Compound; Symmetry; Case; Theory; Result; lab value
CuInS₄Sc₂(001) surface; No. 10; -; r²SCAN+rVV10; ionization potential (IP) 4.85 eV; -
gallium monofluoride; No. 129; -; r2SCAN meta-GGA; calculated bandgap energy 0.21 eV; -
Ga₃N₄Tl; No. 121; -; HSE06 hybrid DFT; V/N 12.6 A^3/atom; -
MnCuGe; P-62m; -; r2SCAN meta-GGA; "volumetric mass density 7.28 g/cm^3; energy above the lowest-energy combination of other phases 9 meV/atom; atomisation energy per atom 3.78 eV/atom; DOS at the Fermi level 0.24 per eV per atom"; -
Ra2Ni9B6; R-3c; -; r2SCAN meta-GGA; E_f -0.26 eV/atom; -
HNa₄P₄Pd₂; No. 128; -; r²SCAN+rVV10; E_f -0.43 eV/atom; -
CrNaO₄Ti; No. 14; -; r2SCAN meta-GGA; "volumetric mass density 4.37 g/cm^3; energy above the lowest-energy combination of other phases -9 meV/atom; atomisation energy per atom 5.70 eV/atom"; -
AlF₆Ga; No. 148; -; DD-r²SCANH with spin-orbit coupling; calculated bandgap energy 13.12 eV; -
GeKS₃SeTb; No. 19; -; a learned potential, on slabs that it relaxed and DFT didn't; "Wulff-averaged surface energy from slabs optimized by a machine learning interatomic potential without DFT relaxation 0.35 J/m²; surface area share of the dominant form in the equilibrium morphology (slabs relaxed by ML potential, not DFT) 42 %; Wulff shape flatness (MLIP-relaxed slabs, no DFT relaxation) 1.96; elongation of the Wulff construction from slabs optimized with a machine learning interatomic potential but not with DFT 1.34; Wulff shape sphericity (MLIP-relaxed slabs, no DFT relaxation) 0.82"; -
B24SbAs23; P31m; -; HSE06 hybrid DFT; calculated band gap including spin-orbit coupling 1.64 eV; -
Cd₃Te₄Zn; No. 215; -; HSE06 hybrid DFT; calculated E_g (direct) 1.71 eV; -
CoIn₃; No. 136; -; r²SCAN+rVV10; magnetic moment per atom 0.00 Bohr magnetons per atom; -
L12 Fe₃Ga; No. 221; -; r2SCAN meta-GGA; "shear elastic modulus 60 GPa; E-modulus 161 GPa"; -
GeHg₂Se₄; No. 82; -; r2SCAN meta-GGA; "volumetric mass density 6.89 g/cm^3; energy above the lowest-energy combination of other phases -9 meV/atom; atomisation energy per atom 2.42 eV/atom"; density 7.2 g/cm³ (tetragonal, low-temperature modification, calculated from X-ray cell)
BiCs₃Se₄; No. 14; -; r²SCAN+rVV10; bulk elastic modulus 15 GPa; -
PtTc₃; No. 194; slab: large; r2SCAN meta-GGA; nitrogen adsorption energy minus oxygen adsorption energy with the r2SCAN meta-GGA functional 0.05 eV; -
AlCu₆Ni₁₀W; No. 25; -; r2SCAN meta-GGA; E_f -0.05 eV/atom; -
3R-silver nickelate(011̄2) surface; -; slab: large; r2SCAN meta-GGA; ΔE_ads(OOH) at the r²SCAN level 3.93 eV; -
AsPtSc₂(010) surface; No. 63; -; r2SCAN meta-GGA; surface energy 0.63 J/m²; -
Li4CdGe2TeS6; Cc; -; HSE06 hybrid DFT; calculated bandgap energy 3.38 eV; -
Ca5Ta4O15; P321; -; r2SCAN meta-GGA; "shear elastic modulus 74 GPa; E-modulus 193 GPa"; -
Nb₃Re(211) surface; No. 225; -; r2SCAN meta-GGA; WF 3.83 eV; -
AcSCl; Pnma; S vacancy; the study of a defect in DD-RSH-CAM (with r²SCAN+rVV10's lattice and size correction); "DD-RSH-CAM energy separation between the deepest defect level and the nearer of the VBM and CBM 1.51 eV; anion vacancy donor level below the conduction band minimum (DD-RSH-CAM) 1.08 eV"; -
B₂Pd₉; No. 162; -; r2SCAN meta-GGA; "volumetric mass density 10.78 g/cm^3; energy above the lowest-energy combination of other phases 53 meV/atom; atomisation energy per atom 4.66 eV/atom; DOS at the Fermi level 0.40 per eV per atom"; -